Simulation summary

monoclinic Br4 I2 K2 Te1 [C2/m, No. 12], (001) facet, thickness t = 12.9 Å; vdW-DF-cx; VBM depth below vacuum: 5.95 eV
tetragonal ordered InP0.2As0.4Sb0.4 [I-4m2, No. 119], (100) facet, thickness t = 6.6 Å; LDA; VBM depth below vacuum: 4.74 eV
cubic Al1 H6 Li1 Rb2 [Fm-3m, No. 225], (110) facet, thickness t = 11.3 Å; r2SCAN+D4+SOC; VBM depth below vacuum: 4.48 eV
Cd1 F1 H1 O1, film with its surfaces parallel to the (010) planes, approximately 11 Å thick, indexed in the ordered unit cell, with Cl on the outermost F sites; HSE06; VBM depth below vacuum: 8.22 eV
monoclinic As1 Sb2 Se2 [C2/m, No. 12], freestanding sheet, 1L; PBEsol+D3(BJ); VBM depth below vacuum: 4.14 eV
rhombohedral K1 Sc1 Se2 [R-3m, No. 166], (11-20) facet, thickness t = 7.9 Å; LDA; VBM depth below vacuum: 4.83 eV
rhombohedral O4 Sr1 U1 [R-3m, No. 166], (11-20) facet, thickness t = 3.9 Å; MVS; VBM depth below vacuum: 5.19 eV
monoclinic Mg2 N3 Ta1 [C2/c, No. 15], (110) facet, thickness t = 14.9 Å; PBEsol; VBM depth below vacuum: 4.30 eV
rhombohedral Ca1 O3 Ti1 [R-3, No. 148], (10-11) facet, thickness t = 4.4 Å; r2SCAN; VBM depth below vacuum: 5.19 eV
tetragonal ordered HgS0.4Se0.4Te0.2 [I-4m2, No. 119], (100) facet, thickness t = 4.3 Å; PBEsol; VBM depth below vacuum: 5.08 eV
CaAl2Se4 [I422], (100) surface, 11.2 Å film; SCAN; VBM depth below vacuum: 6.42 eV
MgFeF4 [C2/c], (001) surface, 3.6 Å film; r2SCAN; VBM depth below vacuum: 5.51 eV
tetragonal Ga1 La1 O4 Sr1 [I4mm, No. 107], (100) facet, thickness t = 5.8 Å; PBEsol; VBM depth below vacuum: 4.31 eV
tetragonal ordered In0.2Ga0.8As0.4Sb0.6 [I-4m2, No. 119], (100) facet, thickness t = 8.5 Å; HSE06; VBM depth below vacuum: 4.84 eV
Pt2S3Se [P2/m], sheet, 2 layers; rMS-RPBEl; VBM depth below vacuum: 5.43 eV
monoclinic Fe2 Nb2 O7 [C2/m, No. 12], (010) facet, thickness t = 8.1 Å; PBEsol; VBM depth below vacuum: 5.16 eV
monoclinic F1 La1 O3 Se1 [P21/m, No. 11], (010) facet, thickness t = 7.4 Å; HSE06 (remark: doubtful: the cells may differ in a second way, such as a distortion that only some of them made, so their differences needn't come from the stated change); VBM depth below vacuum: 7.37 eV
monoclinic Ca1 O5 Se2 [C2/c, No. 15], (001) facet, thickness t = 5.4 Å; PBEsol; VBM depth below vacuum: 6.50 eV
tetragonal C1 Si7 [I-42m, No. 121], (100) facet, thickness t = 10.3 Å; HSE06; VBM depth below vacuum: 5.03 eV
monoclinic Ca5 O6 Sr1 [C2/m, No. 12], (010) facet, thickness t = 15.4 Å; r2SCAN+D3(BJ)-ATM; VBM depth below vacuum: 3.84 eV
CoFCl, neutral Cl vacancy in a sheet, 36-atom cell; HSE06 (remark: doubtful); VBM depth below vacuum: 5.27 eV
ordered MoS0.5SeTe0.5, P at the Se position (site 2 of 2) in a sheet, substituted fraction x = 1/12; r2SCAN (remark: doubtful); VBM depth below vacuum: 4.98 eV
orthorhombic Cl1 F3 Pd1 Rb2 [Amm2, No. 38], (110) facet, thickness t = 3.5 Å; PBEsol; VBM depth below vacuum: 5.04 eV
antipolar orthorhombic HfO2, (010) facet, thickness t = 5.0 Å; N12; VBM depth below vacuum: 7.11 eV
trigonal Hf1 S6 Sn2 [P-31m, No. 162], freestanding sheet, 1L; rVV10; VBM depth below vacuum: 6.99 eV
Ga3PSb2 [P3m1], (11-20) surface, 8.3 Å film; PBEsol; VBM depth below vacuum: 4.75 eV
hexagonal Cr1 K1 O2 [P63/mmc, No. 194], (11-20) facet, thickness t = 7.6 Å; r2SCAN+rVV10 (remark: not the ground state); VBM depth below vacuum: 1.78 eV
cubic Co4 In1 O8 [F-43m, No. 216], (001) facet, thickness t = 4.1 Å; HSE06 (remark: doubtful: differences from other cells or methods may come from unequal k-meshes, smearings or other settings); VBM depth below vacuum: 7.29 eV
monoclinic C1 N2 Na2 [C2/m, No. 12], (010) facet, thickness t = 14.8 Å; HSE06; VBM depth below vacuum: 5.05 eV
tetragonal Bi1 Mg1 Rb1 [P4/nmm, No. 129], (100) facet, thickness t = 7.4 Å; LDA; VBM depth below vacuum: 3.63 eV
MgSi2O5 [Cmcm], (001) surface, 4.8 Å film; HSE12s; VBM depth below vacuum: 8.53 eV
F1 I1 Rb1, film with its surfaces parallel to the (101) planes, approximately 8 Å thick, indexed in the ordered unit cell, with Na on the outermost Rb sites; PBEsol; VBM depth below vacuum: 5.03 eV